DFT results

According to r²SCAN, ordered BaZn3Ga0.5Al0.5 (space group C2/m) has a states at the Fermi level per eV per atom of its element (Ba 5d) of 0.82, a states at the Fermi level per eV per atom of its element (Zn 3d) of 0.009, a states at the Fermi level per eV per atom of its element (Ga 4s) of 0.042, a states at the Fermi level per eV per atom of its element (Ga 4p) of 0.48 and a states at the Fermi level per eV per atom of its element (Al 3p) of 0.49.
According to r²SCAN+rVV10, PaHg3S2Cl6 (space group C2/m) has a states at the Fermi level per eV per atom of its element (Hg 5d) of 0.004, a states at the Fermi level per eV per atom of its element (Pa 6d) of 0.001, a states at the Fermi level per eV per atom of its element (Pa 5f) of 2.90, a states at the Fermi level per eV per atom of its element (S 3p) of 0.043 and a states at the Fermi level per eV per atom of its element (Cl 3p) of 0.003.
According to r²SCAN, RaCo2N2 (space group I4/mcm) has a states at the Fermi level per eV per atom of its element (Ra 6d) of 0.17, a states at the Fermi level per eV per atom of its element (Co 3d) of 0.32 and a states at the Fermi level per eV per atom of its element (N 2p) of 0.088.
At the r²SCAN level, the Hf-Ti-Pd compound HfTiPd (space group I4mm) shows a states at the Fermi level per eV per atom of its element (Hf 5d) of 0.52, a states at the Fermi level per eV per atom of its element (Ti 3d) of 0.72 and a states at the Fermi level per eV per atom of its element (Pd 4d) of 0.20.
At the r²SCAN level, Eu2CoAl4Ge2 (europium cobalt aluminum germanide) (space group I4/mmm) shows a states at the Fermi level per eV per atom of its element (Eu 5d) of 0.55, a states at the Fermi level per eV per atom of its element (Eu 4f) of 0.77, a states at the Fermi level per eV per atom of its element (Co 3d) of 0.30, a states at the Fermi level per eV per atom of its element (Al 3p) of 0.25, a states at the Fermi level per eV per atom of its element (Ge 4s) of 0.011 and a states at the Fermi level per eV per atom of its element (Ge 4p) of 0.28.
At the r²SCAN level, the V-Zn-Al compound V12ZnAl3 (space group Pmmm) shows a states at the Fermi level per eV per atom of its element (V 3d) of 1.19, a states at the Fermi level per eV per atom of its element (Zn 3d) of 0.042 and a states at the Fermi level per eV per atom of its element (Al 3p) of 0.20.
According to r²SCAN, the Cr-Ni compound CrNi7 (space group P4/mmm) has a states at the Fermi level per eV per atom of its element (Cr 3d) of 1.00 and a states at the Fermi level per eV per atom of its element (Ni 3d) of 1.31.
At the r²SCAN level, YAgIn (space group P-6m2) shows a states at the Fermi level per eV per atom of its element (Y 4d) of 1.24, a states at the Fermi level per eV per atom of its element (Ag 4d) of 0.069, a states at the Fermi level per eV per atom of its element (In 5s) of 0.025 and a states at the Fermi level per eV per atom of its element (In 5p) of 0.35.
At the r²SCAN level, Sr2Pt3AgGe4 (strontium platinum silver germanide) (space group P-4m2) shows a states at the Fermi level per eV per atom of its element (Sr 4d) of 0.41, a states at the Fermi level per eV per atom of its element (Pt 5d) of 0.30, a states at the Fermi level per eV per atom of its element (Ag 4d) of 0.10, a states at the Fermi level per eV per atom of its element (Ge 4s) of 0.041 and a states at the Fermi level per eV per atom of its element (Ge 4p) of 0.48.
At the r²SCAN level, Ni2SiP (space group Pbca) shows a states at the Fermi level per eV per atom of its element (Ni 3d) of 0.38, a states at the Fermi level per eV per atom of its element (Si 3p) of 0.24 and a states at the Fermi level per eV per atom of its element (P 3p) of 0.28.
According to r²SCAN, Sc3P2Te (space group P-3m1) has a states at the Fermi level per eV per atom of its element (Sc 3d) of 0.44, a states at the Fermi level per eV per atom of its element (P 3p) of 0.035, a states at the Fermi level per eV per atom of its element (Te 5s) of 0.003 and a states at the Fermi level per eV per atom of its element (Te 5p) of 0.051.
At the r²SCAN level, the Y-Pd-Al compound Y2Pd7Al12 (space group P-6) shows a states at the Fermi level per eV per atom of its element (Y 4d) of 0.46, a states at the Fermi level per eV per atom of its element (Pd 4d) of 0.11 and a states at the Fermi level per eV per atom of its element (Al 3p) of 0.17.
According to r²SCAN, the Li-Au-Sn compound Li2AuSn2 (space group I41/amd) has a states at the Fermi level per eV per atom of its element (Au 5d) of 0.095, a states at the Fermi level per eV per atom of its element (Sn 5s) of 0.040 and a states at the Fermi level per eV per atom of its element (Sn 5p) of 0.49.
At the r²SCAN level, the Sc-Pt compound Sc6Pt5 (space group Immm) shows a states at the Fermi level per eV per atom of its element (Sc 3d) of 0.55 and a states at the Fermi level per eV per atom of its element (Pt 5d) of 0.23.
According to r²SCAN, Y2TiNi4Ge3 (yttrium titanium nickel germanide) (space group P-4m2) has a states at the Fermi level per eV per atom of its element (Y 4d) of 0.58, a states at the Fermi level per eV per atom of its element (Ti 3d) of 1.15, a states at the Fermi level per eV per atom of its element (Ni 3d) of 0.41, a states at the Fermi level per eV per atom of its element (Ge 4s) of 0.023 and a states at the Fermi level per eV per atom of its element (Ge 4p) of 0.30.
According to r²SCAN, the Mg-Ir-Al compound MgIr2Al (space group P4/mmm) has a states at the Fermi level per eV per atom of its element (Ir 5d) of 0.26 and a states at the Fermi level per eV per atom of its element (Al 3p) of 0.17.